DFT results

Compound; Symmetry; System; Theory; Remark; Result; experiment
Sr2YSbO6; P21/c; (010) surface, 8.8 Å film; rev-vdW-DF2; -; valence band maximum below the vacuum level 5.96 eV; -
HfZrNb2Si2; I4mm; (100) surface, 5.7 Å film; r2SCAN+SOC; doubtful: it includes the strain energy of another functional's geometry; γ_surf 2.47 J m⁻²; -
LaAg5Zn7; C2, monoclinic; neutral Zn monovacancy (next to 5 Ag, 2 La and 5 Zn), 26-atom supercell, elemental reference states; PET-OMat-S (machine-learned potential); -; E_f 0.60 eV; -
BaCa2Au2; I4/mmm, tetragonal; Ga-on-Au substitution, on 1 of 10 sublattice sites; DFT-HSE06; -; density of states within about 0.4 eV of the Fermi energy 0.621 states/eV per atom; -
MgAg6Bi; P-6m2; Au substituting for Ag (site 2 of 2), 1 in 18; r2SCAN-L; doubtful: it includes the strain energy of another functional's geometry; substitutional energy -0.31 eV; -
Pt6GaGe; I-42m, tetragonal; neutral Ga-on-Ge antisite defect, 32-atom supercell; DFT-PBEsol; -; density of states within about 0.4 eV of the Fermi energy 0.482 states/eV per atom; -
CdTe; Pnma; -; sX-LDA; -; calculated minimum vertical band gap 1.338 eV; CdTe (zincblende, F-43m): band gap 1.49 eV (298 K, direct)
Sr2Cu6As5; I4/mmm, tetragonal; neutral interstitial Sr, 26-atom supercell; DFT-HSE06; -; density of states within about 0.4 eV of the Fermi energy 0.113 states/eV per atom; -